DFT results

1. Hg2Mg3ZnSSe5 [Cm]: PET-OMAD-S (machine-learned potential) Hill shear modulus 14.59 GPa, Hill Young's modulus E_H 39.90 GPa, ω_max(Γ) of the simulation cell 340.7 cm^-1, ΔH_mix relative to Hg2Zn4SSe5 (Cm) and Hg2Mg4SSe5 (Cm) 3.789 meV/atom, ν (Hill average) 0.368, polycrystalline longitudinal elastic wave velocity v_l 3.662 km/s
2. Cu3Zr5 [No. 123], neutral vacant Zr site (site 3 of 3), 32 atoms/cell: DFT (r2SCAN) mean radial displacement of the defect's first coordination shell (positive outward) -0.135 Å, largest displacement of a host atom 0.416 Å
3. triclinic WCuO4, Sc atom occupying a W lattice site, on 1 of 4 sublattice sites: r²SCAN+D3(BJ) (remark: not the ground state; doubtful: it includes the strain energy of another functional's geometry) substitution energy 1.45 eV
4. CdMgBaPAs [No. 36]: DFT (r2SCAN) compression modulus 51 GPa
5. NiY2Ge3 [No. 191]: PBEsol+SOC DOS within ~0.4 eV of E_F 0.394 states/eV per atom
6. MnCo5Ga2 [I4/mmm]: DFT (r2SCAN) net magnetic moment μ 1.31 μB per atom
7. LaRh3Ga2 [P6/mmm]: BEEF-vdW DOS within ~0.4 eV of E_F 0.503 states/eV per atom
8. LaNi2Zn5, (010) film, about 7 Å thick (on the ordered crystal's own axes): optB88-vdW DOS within ~0.2 eV of E_F 0.534 states/eV per atom
9. Cd3Zn4O7 [Cm], Fe substituting for Zn (site 1 of 4), 1 in 12: LDA+U (remark: doubtful: the moment doesn't fit the electron count, so bands are partly filled on this k-mesh) total spin magnetic moment of the cell 4.64 μ_B, largest on-site spin moment 4.050 μ_B
10. SnAlGa5 [No. 123]: DFT (r2SCAN) DOS within ~0.4 eV of E_F 0.362 states/eV per atom
11. N5S5Cl [C2/c], P substituting for N (site 1 of 3), 1 in 20: r²SCAN+D3(BJ)-ATM calculated width of the largest electronic gap close to E_F 1.492 eV, calculated electronic gap between occupied and empty levels 1.492 eV
12. BaMgAu2Zn [I-4m2], (100) surface, 6.5 Å film: DFT-LDA work function 2.96 eV
13. Cd3SSeTe [No. 9]: DFT (r2SCAN) V/N 29.6 Å³/atom
14. Cu4Pt3 [No. 139]: MEAM (force field) V/N 13.3 Å³/atom
15. CoRh2Ir8(100) surface [No. 12], 13.2 Å slab: DFT (r2SCAN) net magnetic moment μ 0.28 μB per atom
16. CrOCl [No. 59]: DFT (r2SCAN) largest on-site spin moment 2.912 μ_B
17. Ni4Hf [No. 87]: WC DOS within ~0.4 eV of E_F 1.133 states/eV per atom
18. Cu2Ni4Pd [Cm]: MACE-MPA-0 (machine-learned potential) V/N 11.9 Å³/atom
19. MoIr2 [I41/amd], (001) surface, 17.3 Å film: hybrid DFT (HSE06) calculated E_g 0.00 eV
20. CoRuTaMg [No. 216], Ir atom occupying a Co lattice site, on 1 of 8 sublattice sites: DFT (PBEsol) DOS within ~0.4 eV of E_F 0.298 states/eV per atom
21. Zr5Hf3N8 [No. 2], S atom occupying a N lattice site (site 2 of 4), on 1 of 16 sublattice sites: N12 DOS within ~0.4 eV of E_F 0.311 states/eV per atom
22. In2CrSe4 [No. 74]: HLE17 DOS within ~0.4 eV of E_F 0.257 states/eV per atom, DOS spin polarization near E_F 81.35 %, largest on-site spin moment 3.915 μ_B
23. SnTe3(110) surface [No. 123], 18.9 Å slab: DFT-LDA (remark: doubtful) work function 4.66 eV
24. CoCu2Al [R3m], (11-20) surface, 7.8 Å film: DFT (r2SCAN) (remark: doubtful) work function 4.41 eV
25. Pb4S3Se [No. 2], neutral vacant Pb site (next to 4 S and 2 Se), 32-atom supercell, referenced to the pure elements: DFT (r2SCAN) (remark: doubtful) E_form 2.38 eV
26. rutile VO2 [P42/mnm], (101) surface, 4.8 Å film: PBEsol+DMFT largest screened d-shell local moment in the paramagnetic phase 0.599 μ_B, largest unscreened (instantaneous) d-shell local moment 1.595 μ_B, QP mass enhancement 1.833
27. SnHfS4 [No. 11]: DFT-LDA calculated E_g (direct) 1.393 eV
28. La3Ba(11-20) surface [No. 166], 11.2 Å slab: HISS+SOC calculated E_g 0.00 eV
29. GaZn2Au [No. 123]: hybrid DFT (HSE06) (remark: doubtful: it includes the strain energy of another functional's geometry) E_form -0.12 eV atom⁻¹
30. InScTe2 [No. 166]: PET-MAD-S 1.6 (machine-learned potential) elastic tensor component C44 32.25 GPa, ν (Hill average) 0.214, polycrystalline longitudinal elastic wave velocity v_l 3.460 km/s, shear sound speed (polycrystalline) 2.088 km/s, Debye temperature derived from elastic moduli 220.4 K
31. Ga2Ti5C3 [No. 166], neutral vacant Ti site (site 1 of 3), 40-atom supercell, referenced to the pure elements: DFT (PBEsol) E_form 7.99 eV
32. GaNa4I5(100) surface [No. 12], 6.6 Å slab: DFT (PBEsol) calculated E_g 2.34 eV